Computed values

rhombohedral Ta2PdC [R-3m], neutral C monovacancy, 28-site supercell; r²SCAN; mean outward NN displacement Δr around the defect: -0.025 Å; largest displacement magnitude among host-lattice atoms: 0.040 Å
monoclinic In5GaP4Sb2 [Cm], neutral Sb-on-In antisite defect (site 3 of 5), 36-site supercell; r²SCAN; mean outward NN displacement Δr around the defect: 0.136 Å; largest displacement magnitude among host-lattice atoms: 0.204 Å
K2Li2HfSe4 [C2/m], neutral K vacancy, 27-atom cell; r²SCAN (remark: doubtful: the result may have an error that comes from the set-up or the analysis); mean outward NN displacement Δr around the defect: 0.006 Å
rhombohedral K2SrCr2O8 [R-3m], neutral K monovacancy, 26-site supercell; r²SCAN; mean outward NN displacement Δr around the defect: 0.024 Å; largest displacement magnitude among host-lattice atoms: 0.099 Å
Cs2Pt2NiSe4 [Fmmm], neutral Cs vacancy, 36-atom cell; r²SCAN; mean outward NN displacement Δr around the defect: -0.026 Å; largest displacement magnitude among host-lattice atoms: 0.263 Å
orthorhombic Ag3GeS4 [Pmn21], neutral S monovacancy (site 2 of 3), 32-site supercell; r²SCAN; mean outward NN displacement Δr around the defect: 0.596 Å; largest displacement magnitude among host-lattice atoms: 0.767 Å
tetragonal Ta2NbCr5N4 [P4mm], neutral Cr monovacancy (site 3 of 5), 48-site supercell; PBEsol (remark: doubtful); mean outward NN displacement Δr around the defect: -0.015 Å; largest displacement magnitude among host-lattice atoms: 0.096 Å
trigonal ScGaAl4N6 [P3m1], neutral Al monovacancy (site 4 of 4), 36-site supercell; r²SCAN; mean outward NN displacement Δr around the defect: 0.309 Å; largest displacement magnitude among host-lattice atoms: 0.343 Å
monoclinic Fe4CoPdNi2 [Pm], neutral Pd monovacancy (next to 2 Co, 8 Fe and 3 Pd), 48-site supercell; PBEsol; mean outward NN displacement Δr around the defect: -0.037 Å; largest displacement magnitude among host-lattice atoms: 0.098 Å
monoclinic Hf6ZrC3N4 [C2/m], neutral C monovacancy (site 2 of 2), 42-site supercell; r²SCAN; mean outward NN displacement Δr around the defect: 0.099 Å; largest displacement magnitude among host-lattice atoms: 0.100 Å
AuSbS2 [P-1], neutral Sb vacancy, 32-atom cell; r2SCAN+D3(BJ); mean outward NN displacement Δr around the defect: -0.332 Å; largest displacement magnitude among host-lattice atoms: 1.412 Å
trigonal HfZrSe2Te2 [P3m1], neutral Hf monovacancy (next to 6 Te), 48-site supercell; rVV10 (remark: doubtful: the cell, or its vacuum, may be too small for this result); mean outward NN displacement Δr around the defect: 0.002 Å; largest displacement magnitude among host-lattice atoms: 0.440 Å